When rhombohedral PaLiO₃ (R3c, rhombohedral) (window: 120 400) is calculated with DFT-PBEsol, the strongest Raman line between 120 and 400 cm⁻¹ is 307 cm⁻¹, the scattering efficiency of the strongest Raman line between 120 and 400 cm⁻¹ is 254.1 10⁻⁹ per cm and steradian, the scattering efficiency of all the Raman lines between 120 and 400 cm⁻¹, longitudinal ones aside is 295.7 10⁻⁹ per cm and steradian, the share of the strongest Raman line between 120 and 400 cm⁻¹ in the spectrum's area is 47 % and the highest vibration at Γ, without the longitudinal shift is 746 cm⁻¹.

We ran r2SCAN+rVV10 on CsPO2Se (P-1) (remark: with a line 81% as strong at 149 cm⁻¹) and found that its strongest Raman line between 120 and 400 cm⁻¹ is 355 cm⁻¹.

We ran DFT-r2SCAN on tetragonal CaCl₂F₈ (P4/mcc, tetragonal) (remark: with a line 85% as strong at 393 cm⁻¹) and found that its strongest Raman line between 120 and 400 cm⁻¹ is 163 cm⁻¹.

We ran DFT-r2SCAN on LaNbO4 (I41/a) (remark: with a line 86% as strong at 324 cm⁻¹) and found that its strongest Raman line between 120 and 400 cm⁻¹ is 305 cm⁻¹.